AlPSiS, neutral Si-on-Al antisite in a sheet, 48-atom cell, from the pure elements by r2SCAN+D4 => defect formation energy 2.92 eV
tetragonal MgSc2Sn (No. 123), neutral missing tin atom (v_{Sn}), 32-atom cell, chemical potentials of the pure elements by DFT-PBEsol => defect formation energy 3.64 eV
InAl3P3As (C2), neutral In vacancy, 48-atom cell, from the pure elements by DFT-r2SCAN => defect formation energy 3.52 eV
trigonal La2AgIn3 (No. 156), neutral antisite indium on the silver sublattice (In_{Ag}), 36-atom cell, chemical potentials of the pure elements by DFT-r2SCAN => defect formation energy -0.15 eV
monoclinic LaAlGeO5 (No. 15), neutral missing aluminum atom (v_{Al}), 48-atom cell, chemical potentials of the pure elements by DFT-PBEsol (remark: doubtful) => defect formation energy 11.83 eV
orthorhombic Ru5CuAl6 (No. 71), neutral interstitial oxygen (O_{i}), 24-atom cell, chemical potentials of the pure elements by DFT-r2SCAN => defect formation energy -0.72 eV
tetragonal YAu2Al2 (No. 139), neutral missing yttrium atom (v_{Y}), 25-atom cell, chemical potentials of the pure elements by DFT-PBEsol => defect formation energy 3.86 eV
orthorhombic Sn7ZnO8 (No. 38), neutral missing tin atom (v_{Sn}) (site 1 of 5), 32-atom cell, chemical potentials of the pure elements by r2SCAN+rVV10 => defect formation energy 2.23 eV
orthorhombic NbCl2I2 (No. 71), neutral antisite iodine on the chlorine sublattice (I_{Cl}), 40-atom cell, chemical potentials of the pure elements by rVV10 => defect formation energy 1.07 eV
tetragonal HfRhNi2 (No. 123), neutral missing hafnium atom (v_{Hf}), 32-atom cell, chemical potentials of the pure elements by DFT-r2SCAN => defect formation energy 5.11 eV
Pt7PdGe3Si5 (Pm), neutral Ge vacancy (next to 2 Ge, 2 Pd and 4 Pt), 32-atom cell, from the pure elements by MS-PBEl (remark: doubtful: it includes the strain energy of another functional's geometry) => defect formation energy 0.96 eV
monoclinic Pd2SnTe3Se3 (No. 8), neutral antisite palladium on the selenium sublattice (Pd_{Se}) (next to 3 Pd), 27-atom cell, chemical potentials of the pure elements by DFT-PBEsol (remark: doubtful) => defect formation energy 0.24 eV
monoclinic Al8PAs3Sb4 (No. 6), neutral missing antimony atom (v_{Sb}) (site 4 of 4), 32-atom cell, chemical potentials of the pure elements by vdW-DF-cx (remark: doubtful: it includes the strain energy of another functional's geometry) => defect formation energy 2.78 eV
monoclinic MgCd2S3 (No. 8), neutral missing sulfur atom (v_{S}) (site 2 of 6), 36-atom cell, chemical potentials of the pure elements by DFT-r2SCAN => defect formation energy 3.04 eV
tetragonal CaPdRhGe2 (No. 119), neutral missing germanium atom (v_{Ge}), 25-atom cell, chemical potentials of the pure elements by PET-MAD-S 1.6 (machine-learned potential) => defect formation energy 1.82 eV
monoclinic CdZn2S3 (No. 8), neutral missing cadmium atom (v_{Cd}) (site 1 of 2), 36-atom cell, chemical potentials of the pure elements by DFT-PBEsol => defect formation energy 3.60 eV
monoclinic Lu2O3 (C2/m), neutral Li interstitial, 30-atom cell, Lu-rich by OFR2 (remark: doubtful: it includes the strain energy of another functional's geometry) => defect formation energy 2.07 eV
orthorhombic Fe2CoNi3 (No. 65), neutral antisite cobalt on the nickel sublattice (Co_{Ni}) (next to 2 Co, 6 Fe and 4 Ni), 36-atom cell, chemical potentials of the pure elements by DFT-PBEsol => defect formation energy 0.14 eV
cubic perovskite strontium ferrate(IV), neutral missing strontium atom (v_{Sr}), 35-atom cell, chemical potentials of the pure elements by DFT-HSE06 (remark: doubtful: it includes the strain energy of another functional's geometry) => defect formation energy 9.63 eV
orthorhombic ScNiAlO4 (No. 74), neutral missing nickel atom (v_{Ni}), 28-atom cell, chemical potentials of the pure elements by DFT-PBEsol (remark: not the ground state) => defect formation energy 1.42 eV
cubic V6CrGe (No. 200), neutral missing chromium atom (Va_{Cr}), 32-atom cell, chemical potentials of the pure elements by DFT-r2SCAN => defect formation energy 2.60 eV
rhombohedral Be3CdZn3S7 (No. 160), neutral antisite zinc on the beryllium sublattice (Zn_{Be}) (site 1 of 3), 42-atom cell, chemical potentials of the pure elements by r2SCAN+D4 (remark: doubtful: it includes the strain energy of another functional's geometry) => defect formation energy 0.17 eV
Sn7SiGe8 (Cm), neutral Ge vacancy (site 5 of 8), 48-atom cell, from the pure elements by DFT-PBEsol (remark: doubtful: a label or description may not fit the structure that was computed) => defect formation energy 0.10 eV
tetragonal SnSi9 (No. 82), neutral silicon self-interstitial (Si_{i}), 30-atom simulation cell, Sn-rich chemical potentials by MACE-MPA-0 (machine-learned potential) => defect formation energy 2.50 eV